Computed values

We ran DFT-r2SCAN on NpAgSb₂ (space group P4/nmm, no. 129) and found that its magnitude of the spin contribution to the neptunium magnetic moment in the presence of SOC is 3.66 μ_B.
When K₂NaPuCl₆ (space group P2₁/c, no. 14) is calculated with r2SCAN+rVV10, the magnitude of the spin contribution to the plutonium magnetic moment in the presence of SOC is 4.53 μ_B.
When Np(SeO₃)₂ (neptunium(IV) selenite) (space group P2₁/c, no. 14) is calculated with DFT-r2SCAN, the magnitude of the spin contribution to the neptunium magnetic moment in the presence of SOC is 2.48 μ_B and the total ms (with SOC) is 2.86 μB per formula unit.
When NiSb₂F₈ (space group C2/c, no. 15) is calculated with r2SCAN+U, the magnitude of the spin contribution to the nickel magnetic moment in the presence of SOC is 1.75 μ_B.
We ran DFT-r2SCAN on Tl₂Cr₂TeS₆ (space group C2/m, no. 12) and found that its magnitude of the spin contribution to the chromium magnetic moment in the presence of SOC is 2.79 μ_B and its total ms (with SOC) is 5.99 μB per formula unit.
When Fe₅RhIr₆ (space group Cmmm, no. 65) is calculated with DFT-r2SCAN, the magnitude of the spin contribution to the rhodium magnetic moment in the presence of SOC is 0.34 μ_B.
When FrAmSe4 (space group P4/nbm) is calculated with r2SCAN+rVV10, the magnitude of the spin contribution to the americium magnetic moment in the presence of SOC is 5.87 μ_B and the total ms (with SOC) is 5.89 μB per formula unit.
We ran DFT-r2SCAN on Y₂Sc₂CBi₂ (space group I4/mmm, no. 139) and found that its magnitude of the spin contribution to the scandium magnetic moment in the presence of SOC is 0.21 μ_B and its total ms (with SOC) is 1.62 μB per formula unit.
We ran DFT-r2SCAN on In3NpF7 (space group Cm) and found that its magnitude of the spin contribution to the neptunium magnetic moment in the presence of SOC is 2.42 μ_B and its total ms (with SOC) is 2.87 μB per formula unit.
When NiPt₄ (space group I4/m, no. 87) is calculated with DFT-r2SCAN, the magnitude of the spin contribution to the nickel magnetic moment in the presence of SOC is 1.01 μ_B, the magnitude of the spin contribution to the platinum magnetic moment in the presence of SOC is 0.32 μ_B and the total ms (with SOC) is 2.17 μB per formula unit.
When Rb₂LiEuI₆ (space group Fm3̄m, no. 225) is calculated with r2SCAN+rVV10, the magnitude of the spin contribution to the europium magnetic moment in the presence of SOC is 6.44 μ_B and the total ms (with SOC) is 6.15 μB per formula unit.
When Fe3IrPd12 (space group P4/mmm) is calculated with DFT-r2SCAN, the magnitude of the spin contribution to the iron magnetic moment in the presence of SOC is 3.58 μ_B, the magnitude of the spin contribution to the iridium magnetic moment in the presence of SOC is 0.79 μ_B, the magnitude of the spin contribution to the palladium magnetic moment in the presence of SOC is 0.35 μ_B and the total ms (with SOC) is 15.17 μB per formula unit.